compound; space group; functional; result
trigonal Nb3C2; P-3m1; r2SCAN; "electrons per atom (filled shells, Nb 4d) 4.0; band centre from the Fermi level (filled shells, Nb 4d) -3.27 eV; electrons per atom (filled shells, C 2p) 3.2; band centre from the Fermi level (filled shells, C 2p) -4.51 eV"
tetragonal In3Zn4Ba2Ge; P-4m2; r2SCAN; "electrons per atom (filled shells, In 5p) 3.0; band centre from the Fermi level (filled shells, In 5p) -2.09 eV; electrons per atom (filled shells, Ge 4s) 1.7; band centre from the Fermi level (filled shells, Ge 4s) -7.94 eV; electrons per atom (filled shells, Ge 4p) 3.4; band centre from the Fermi level (filled shells, Ge 4p) -2.42 eV"
trigonal Mn2BaTl3F9; P-3m1; r2SCAN+U; "electrons per atom (filled shells, Mn 3d) 5.1; band centre from the valence band top (filled shells, Mn 3d) -1.57 eV; electrons per atom (filled shells, F 2p) 5.7; band centre from the valence band top (filled shells, F 2p) -3.84 eV"
orthorhombic SnPd4As; Pnma; r2SCAN; "electrons per atom (filled shells, Pd 4d) 9.3; band centre from the Fermi level (filled shells, Pd 4d) -3.37 eV; electrons per atom (filled shells, Sn 5s) 1.3; band centre from the Fermi level (filled shells, Sn 5s) -8.44 eV; electrons per atom (filled shells, Sn 5p) 2.6; band centre from the Fermi level (filled shells, Sn 5p) -4.13 eV"
orthorhombic Zn3AuMn; Cmcm; r2SCAN; "electrons per atom (filled shells, Mn 3d) 5.7; band centre from the Fermi level (filled shells, Mn 3d) -3.43 eV; electrons per atom (filled shells, Au 5d) 9.7; band centre from the Fermi level (filled shells, Au 5d) -5.57 eV; electrons per atom (filled shells, Zn 3d) 10; band centre from the Fermi level (filled shells, Zn 3d) -7.93 eV"
cubic AuBaGe; P2_13; r2SCAN; "electrons per atom (filled shells, Ba 5p) 6.0; band centre from the Fermi level (filled shells, Ba 5p) -13.91 eV; electrons per atom (filled shells, Au 5d) 9.6; band centre from the Fermi level (filled shells, Au 5d) -4.96 eV; electrons per atom (filled shells, Ge 4s) 1.7; band centre from the Fermi level (filled shells, Ge 4s) -8.42 eV"
CoRh2TiO6; R3; r2SCAN+U; "electrons per atom (filled shells, O 2p) 4.9; band centre from the valence band top (filled shells, O 2p) -4.49 eV"
monoclinic LuAgC2O6; C2/c; r2SCAN; "electrons per atom (filled shells, C 2p) 1.4; band centre from the valence band top (filled shells, C 2p) -6.74 eV; electrons per atom (filled shells, O 2p) 4.7; band centre from the valence band top (filled shells, O 2p) -3.93 eV"
monoclinic RhCd2K3O6; C2/m; r2SCAN; "electrons per atom (filled shells, K 3p) 5.9; band centre from the Fermi level (filled shells, K 3p) -13.26 eV; electrons per atom (filled shells, Cd 4d) 9.9; band centre from the Fermi level (filled shells, Cd 4d) -7.19 eV; electrons per atom (filled shells, Rh 4d) 6.7; band centre from the Fermi level (filled shells, Rh 4d) -3.90 eV"
tetragonal Re2Cs3OCl10; I4/mmm; r2SCAN+rVV10; "electrons per atom (filled shells, Cl 3p) 5.5; band centre from the valence band top (filled shells, Cl 3p) -3.00 eV"
monoclinic NiMg2H4; -; r2SCAN; "electrons per atom (filled shells, Ni 3d) 9.1; band centre from the valence band top (filled shells, Ni 3d) -1.75 eV; electrons per atom (filled shells, H 1s) 1.5; band centre from the valence band top (filled shells, H 1s) -5.12 eV"
tetragonal Ir5WNb4; P4/mmm; r2SCAN; "electrons per atom (filled shells, Nb 4d) 4.2; band centre from the Fermi level (filled shells, Nb 4d) -2.68 eV; electrons per atom (filled shells, W 5d) 4.8; band centre from the Fermi level (filled shells, W 5d) -3.24 eV; electrons per atom (filled shells, Ir 5d) 7.9; band centre from the Fermi level (filled shells, Ir 5d) -3.29 eV"
K2TcOCl5; Pnma; r2SCAN+rVV10; "electrons per atom (filled shells, Cl 3p) 5.5; band centre from the valence band top (filled shells, Cl 3p) -2.68 eV"
hexagonal ZnKSb; P-6m2; r2SCAN+rVV10; "electrons per atom (filled shells, K 3p) 6.0; band centre from the valence band top (filled shells, K 3p) -14.67 eV; electrons per atom (filled shells, Zn 3d) 10; band centre from the valence band top (filled shells, Zn 3d) -7.33 eV; electrons per atom (filled shells, Sb 5s) 1.8; band centre from the valence band top (filled shells, Sb 5s) -9.09 eV"
trigonal TcNpBaO6; P312; r2SCAN+U; "electrons per atom (filled shells, Ba 5p) 5.9; band centre from the valence band top (filled shells, Ba 5p) -11.70 eV; electrons per atom (filled shells, Np 6d) 1.6; band centre from the valence band top (filled shells, Np 6d) -4.83 eV; electrons per atom (filled shells, Np 5f) 3.6; band centre from the valence band top (filled shells, Np 5f) -2.65 eV"
hexagonal NiSmAs; P-6m2; r2SCAN; "electrons per atom (filled shells, Sm 5d) 2.2; band centre from the Fermi level (filled shells, Sm 5d) -2.64 eV; electrons per atom (filled shells, Ni 3d) 8.9; band centre from the Fermi level (filled shells, Ni 3d) -1.70 eV; electrons per atom (filled shells, As 4s) 1.5; band centre from the Fermi level (filled shells, As 4s) -11.47 eV"
TlYbSe2; R-3m; r2SCAN+rVV10; "electrons per atom (filled shells, Se 4p) 4.5; band centre from the Fermi level (filled shells, Se 4p) -1.92 eV"
orthorhombic InCo2Sc8; Imm2; r2SCAN; "electrons per atom (filled shells, Sc 3d) 1.9; band centre from the Fermi level (filled shells, Sc 3d) -1.40 eV; electrons per atom (filled shells, Co 3d) 7.8; band centre from the Fermi level (filled shells, Co 3d) -2.01 eV; electrons per atom (filled shells, In 5s) 1.3; band centre from the Fermi level (filled shells, In 5s) -6.34 eV"
hexagonal Al3FeY3Ge2; P-62m; r2SCAN; "electrons per atom (filled shells, Ge 4s) 1.3; band centre from the Fermi level (filled shells, Ge 4s) -8.88 eV; electrons per atom (filled shells, Ge 4p) 3.1; band centre from the Fermi level (filled shells, Ge 4p) -2.71 eV"
tetragonal Fe5SiB2; I4/mcm; r2SCAN; "electrons per atom (filled shells, Fe 3d) 6.8; band centre from the Fermi level (filled shells, Fe 3d) -3.09 eV; electrons per atom (filled shells, Si 3p) 3.2; band centre from the Fermi level (filled shells, Si 3p) -4.75 eV; electrons per atom (filled shells, B 2p) 2.8; band centre from the Fermi level (filled shells, B 2p) -5.03 eV"
δ′-Ti2N; I4_1/amd; r2SCAN; "electrons per atom (filled shells, Ti 3d) 2.7; band centre from the Fermi level (filled shells, Ti 3d) -2.15 eV; electrons per atom (filled shells, N 2p) 4.2; band centre from the Fermi level (filled shells, N 2p) -5.44 eV"
Rb2Hg2IrO6; P-1; r2SCAN; "electrons per atom (filled shells, Rb 4p) 6.0; band centre from the valence band top (filled shells, Rb 4p) -10.18 eV; electrons per atom (filled shells, Hg 5d) 9.7; band centre from the valence band top (filled shells, Hg 5d) -6.03 eV; electrons per atom (filled shells, Ir 5d) 6.1; band centre from the valence band top (filled shells, Ir 5d) -4.40 eV"
hexagonal InNiTb; P-62m; r2SCAN; "electrons per atom (filled shells, In 5p) 2.3; band centre from the Fermi level (filled shells, In 5p) -2.45 eV"
rhombohedral Sc2SbP; R-3m; r2SCAN; "electrons per atom (filled shells, Sc 3d) 1.8; band centre from the Fermi level (filled shells, Sc 3d) -2.45 eV; electrons per atom (filled shells, Sb 5s) 1.6; band centre from the Fermi level (filled shells, Sb 5s) -9.23 eV; electrons per atom (filled shells, Sb 5p) 3.9; band centre from the Fermi level (filled shells, Sb 5p) -2.36 eV"